AlSBr (Pca2₁, no. 29) by r²SCAN+rVV10 → electron mass parallel to the c-axis 0.56 m0, me* along a 1.8 m0, electron m* (∥ b) 21 m0
Sr₂Ac₃PaN₆ (strontium actinium protactinium nitride) (C2/m, no. 12) by r²SCAN → effective mass mn* for electrons 15° away from the a axis 0.46 m0, electron effective mass in a direction tilted 15 degrees from the perpendicular to the ab plane 0.59 m0, electron m* (∥ b) 2.6 m0
SrNiP₂O₇ (P2₁/c, no. 14) by r²SCAN+U → me* along a 3.3 m0
Na2CuO2 (Immm) by r²SCAN → me* along a 1.5 m0, electron mass parallel to the c-axis 1.7 m0, electron m* (∥ b) 2.3 m0
Li3CeBi2 (P-3m1) by r²SCAN → ab-plane effective electron mass 0.49 m0, electron mass parallel to the c-axis 0.62 m0
LiCe₃S₆ (lithium cerium sulfide) (Cmc2₁, no. 36) by r²SCAN → me* along a 18 m0
Ba₄Ag₂Mn₂O₂(AsO₃)(AsO₄)₃ (P1, no. 1) by r²SCAN+U → effective mass mn* for electrons 13° away from the a axis 5.8 m0, effective electron mass along a direction 14° from [010] 11 m0
LiBa₃TaO₆ (lithium barium tantalum oxide) (R3̄c, no. 167) by r²SCAN → ab-plane effective electron mass 1.5 m0, electron mass parallel to the c-axis 0.54 m0
LiCr₂AsO₆ (R3, no. 146) by r²SCAN+U → ab-plane effective electron mass 1.7 m0, electron mass parallel to the c-axis 2.8 m0
SrFeRuO6 (P312) by r²SCAN+U → ab-plane effective electron mass 4.7 m0
K2HgBr4 (Pbam) by r²SCAN+rVV10 → electron mass parallel to the c-axis 0.44 m0, electron m* (∥ b) 0.46 m0, me* along a 0.69 m0
C₂₁H₁₈Si (P1̄, no. 2) by r²SCAN+rVV10 → electron effective mass in a direction tilted 12 degrees from the perpendicular to the ab plane 2.6 m0, effective electron mass along a direction 12° from [010] 2.9 m0, effective mass mn* for electrons 24° away from the a axis 8.5 m0
Fr₂YbBr₄ (francium ytterbium bromide) (I4/mmm, no. 139) by r²SCAN+rVV10 → ab-plane effective electron mass 0.33 m0, electron mass parallel to the c-axis 0.34 m0
SrZnS₂ (strontium zinc sulfide) (Pnma, no. 62) by r²SCAN → electron m* (∥ b) 0.24 m0, electron mass parallel to the c-axis 1.1 m0, me* along a 3.1 m0
CsRuV₂O₈ (cesium ruthenium vanadium oxide) (C2/m, no. 12) by r²SCAN → me* along a 1.0 m0, electron m* (∥ b) 1.8 m0
Cs3K2CuSb2 (R-3m) by r²SCAN+rVV10 → ab-plane effective electron mass 0.45 m0, electron mass parallel to the c-axis 0.34 m0
RbCoZnH6 (P312) by r²SCAN → ab-plane effective electron mass 1.4 m0, electron mass parallel to the c-axis 2.6 m0
PbAl2S4 (Cccm) by r²SCAN → electron mass parallel to the c-axis 0.49 m0, electron m* (∥ b) 0.51 m0, me* along a 5.4 m0
CsAg₂YCl₆ (cesium silver yttrium chloride) (R3, no. 146) by r²SCAN+rVV10 → ab-plane effective electron mass 0.44 m0, electron mass parallel to the c-axis 0.42 m0
Cs₃NaRe₆(CN)₆S₈ (Pmna, no. 53) by r²SCAN → electron m* (∥ b) 8.3 m0, electron mass parallel to the c-axis 13 m0, me* along a 21 m0
HgV2Cl4 (C2/m) by r²SCAN+U+rVV10 → electron m* (∥ b) 2.3 m0, effective mass mn* for electrons 5° away from the a axis 6.9 m0, electron effective mass in a direction tilted 5 degrees from the perpendicular to the ab plane 13 m0
BiAl₂BO₆ (C2/c, no. 15) by r²SCAN → electron m* (∥ b) 1.2 m0, electron effective mass along an axis tilted 4 degrees from [101̄] 2.4 m0, electron effective mass in a direction tilted 25 degrees from the perpendicular to the ab plane 3.6 m0
Rb₃SmY₂S₆ (rubidium samarium yttrium sulfide) (C2/m, no. 12) by r²SCAN+rVV10 → me* along a 0.51 m0, electron m* (∥ b) 0.51 m0, conduction-band effective mass normal to the (001) plane 0.69 m0
CsHg2Br (P21/m) by r²SCAN+rVV10 → effective mass mn* for electrons 2° away from the a axis 0.21 m0, electron m* (∥ b) 0.31 m0, electron effective mass in a direction tilted 2 degrees from the perpendicular to the ab plane 2.8 m0